First-principles data

- C2H12O4S (P21/c, no. 14): r2SCAN+rVV10 average Bader volume of C 11.2 Å3, average Bader volume of H 3.9 Å3, average Bader volume of O 18.6 Å3, average Bader volume of S 15.3 Å3
- ZrNi4As2 (P42/mnm, no. 136): DFT-r2SCAN average Bader volume of Zr 13.8 Å3, average Bader volume of Ni 11.3 Å3, average Bader volume of As 16.4 Å3
- K2IrCuH6 (P-3m1, no. 164): DFT-r2SCAN average Bader volume of K 22.2 Å3, average Bader volume of Ir 19.3 Å3, average Bader volume of Cu 16.7 Å3, average Bader volume of H 9.6 Å3
- Zr4BiAsP2 (P-6m2, no. 187): DFT-r2SCAN average Bader volume of Zr 14.6 Å3, average Bader volume of Bi 32.7 Å3, average Bader volume of As 26.9 Å3, average Bader volume of P 23.9 Å3
- RbHg5Cl11 (C2/m, no. 12): r2SCAN+rVV10 average Bader volume of Rb 27.7 Å3, average Bader volume of Hg 21.9 Å3, average Bader volume of Cl 29.1 Å3
- Y2Ru5ZnB2 (P4/mbm, no. 127): DFT-r2SCAN average Bader volume of Y 12.8 Å3, average Bader volume of Ru 17.1 Å3, average Bader volume of Zn 13.0 Å3, average Bader volume of B 8.2 Å3
- Lu(BH4)3 (Fm-3c, no. 226): DFT-r2SCAN average Bader volume of Lu 12.6 Å3, average Bader volume of B 3.3 Å3, average Bader volume of H 9.2 Å3
- InIrSe3 (C2/m, no. 12): DFT-r2SCAN average Bader volume of In 21.3 Å3, average Bader volume of Ir 17.8 Å3, average Bader volume of Se 25.6 Å3
- C22H22Ag2N8O6S2 (P-1): r2SCAN+rVV10 average Bader volume of Ag 25.3 Å3, average Bader volume of C 10.5 Å3, average Bader volume of O 16.1 Å3, average Bader volume of N 13.7 Å3, average Bader volume of H 5.2 Å3, average Bader volume of S 5.0 Å3
- monoclinic caesium hydrogen sulfate: DFT-r2SCAN average Bader volume of Cs 36.0 Å3, average Bader volume of H 1.4 Å3, average Bader volume of S 3.8 Å3, average Bader volume of O 18.1 Å3
- LiZn2V3O8 (C2/c, no. 15): r2SCAN+U average Bader volume of Li 2.8 Å3, average Bader volume of Zn 10.5 Å3, average Bader volume of V 7.1 Å3, average Bader volume of O 12.2 Å3
- Sc5ZrCu4 (P4/mmm, no. 123): DFT-r2SCAN average Bader volume of Sc 12.2 Å3, average Bader volume of Zr 31.1 Å3, average Bader volume of Cu 22.7 Å3
- La4SiTe3 (I4/mmm, no. 139): r2SCAN+rVV10 average Bader volume of La 24.6 Å3, average Bader volume of Si 39.8 Å3, average Bader volume of Te 42.0 Å3
- HoErO2Se (P21/m, no. 11): DFT-r2SCAN average Bader volume of Ho 14.3 Å3, average Bader volume of Er 14.0 Å3, average Bader volume of O 13.0 Å3, average Bader volume of Se 35.7 Å3
- MgSn3 (P63/mmc, no. 194): DFT-r2SCAN average Bader volume of Mg 8.7 Å3, average Bader volume of Sn 31.1 Å3
- PdV2O6 (C2/c, no. 15): DFT-r2SCAN average Bader volume of Pd 15.2 Å3, average Bader volume of V 7.6 Å3, average Bader volume of O 15.5 Å3
- Sc5IrPt2 (Pbam, no. 55): DFT-r2SCAN average Bader volume of Sc 11.4 Å3, average Bader volume of Ir 34.2 Å3, average Bader volume of Pt 31.8 Å3
- K3CaV2O8 (C2/m, no. 12): DFT-r2SCAN average Bader volume of K 19.4 Å3, average Bader volume of Ca 11.7 Å3, average Bader volume of V 7.5 Å3, average Bader volume of O 17.4 Å3
- La3Au4Ge4 (Immm, no. 71): DFT-r2SCAN average Bader volume of La 22.6 Å3, average Bader volume of Au 24.8 Å3, average Bader volume of Ge 20.6 Å3
- K6BrF5 (C2/m): DFT-r2SCAN average Bader volume of K 20.4 Å3, average Bader volume of Br 39.8 Å3, average Bader volume of F 19.5 Å3
- C3H3F3NNaO3S (Pnma): r2SCAN+rVV10 average Bader volume of F 15.7 Å3
- Mg3PdGa3 (C2/m): DFT-r2SCAN average Bader volume of Mg 6.7 Å3, average Bader volume of Pd 27.0 Å3, average Bader volume of Ga 26.1 Å3
- Co2Ti3P6TeO24 (R3, no. 146): r2SCAN+U average Bader volume of Co 11.1 Å3, average Bader volume of Ti 7.5 Å3, average Bader volume of P 2.8 Å3, average Bader volume of Te 14.6 Å3, average Bader volume of O 15.2 Å3
- Ag3Sc3HfTe8 (R-3m, no. 166): r2SCAN+rVV10 average Bader volume of Ag 20.3 Å3, average Bader volume of Sc 11.9 Å3, average Bader volume of Hf 15.1 Å3, average Bader volume of Te 38.2 Å3
- delafossite SmCuO2: DFT-r2SCAN average Bader volume of Sm 16.0 Å3, average Bader volume of Cu 20.5 Å3, average Bader volume of O 14.7 Å3
- Ag2RhF6 (P21/c): DFT-r2SCAN average Bader volume of Ag 19.0 Å3, average Bader volume of Rh 11.0 Å3, average Bader volume of F 14.1 Å3
- NbPd5P (P4/mmm): DFT-r2SCAN average Bader volume of Nb 13.1 Å3, average Bader volume of Pd 16.1 Å3, average Bader volume of P 13.2 Å3
- ZrRhPdAl (I-4m2): DFT-r2SCAN average Bader volume of Zr 12.7 Å3, average Bader volume of Rh 21.4 Å3, average Bader volume of Pd 19.9 Å3, average Bader volume of Al 9.9 Å3
- Nb4C2SbP (P-6m2, no. 187): DFT-r2SCAN average Bader volume of Nb 12.8 Å3, average Bader volume of C 11.9 Å3, average Bader volume of Sb 24.6 Å3, average Bader volume of P 18.8 Å3
- Ba4SrIn5Sn (P-6m2, no. 187): DFT-r2SCAN average Bader volume of Ba 32.0 Å3, average Bader volume of Sr 24.6 Å3, average Bader volume of In 33.8 Å3, average Bader volume of Sn 69.0 Å3
- BaNiZn2 (Cmcm, no. 63): DFT-r2SCAN average Bader volume of Ba 28.5 Å3, average Bader volume of Ni 17.5 Å3, average Bader volume of Zn 20.1 Å3
- strontium nitride bromide (R-3m, no. 166): DFT-r2SCAN average Bader volume of Sr 19.2 Å3, average Bader volume of N 23.2 Å3, average Bader volume of Br 36.5 Å3